Computed values

| Crystal | Symmetry | Case | Theory | Remark | Result |
|---|---|---|---|---|---|
| tetragonal Ba₃Cu₂Sc₂O₅Te₂ | I4/mmm | (001) face | r²SCAN | - | surface energy σ 0.71 J m⁻² |
| orthorhombic Fe₂CoNiPt₂ | Fdd2 | - | r²SCAN | - | net spin moment 1.60 Bohr magnetons per atom |
| orthorhombic Ru₃GaGe₂ | Cmmm | (131) face, sites: 2 | the study of adsorption in the RPA (on RPBE's orbitals and structures) | - | E_top − E_other for CO (RPA, most favorable other site) -0.62 eV |
| tetragonal MnCo₄Ge₆ | I4̄2m | - | r²SCAN | - | G-modulus 73 GPa; Young's modulus of elasticity 188 GPa |
| rhombohedral Y₃BiO₆ | R3̄ | (0001) face | r²SCAN | with the H2O split | adsorption energy (E_ads) of H₂O -0.74 eV |
| triclinic PdIn₇V₇O₂₈(SO₄) | P1 | - | r2SCANh | - | ρ 4.70 g/cm3; energy above the lowest-energy combination of other phases 19 meV/atom |
| triclinic Zn₃Be₈GeTe₁₂ | P1 | - | r2SCANh | - | atomic volume 24.9 Å³/atom |
| triclinic Cd₃Zn₇Al₄Se₁₅ | P1 | - | r²SCAN | - | enthalpy of formation -0.85 eV atom⁻¹ |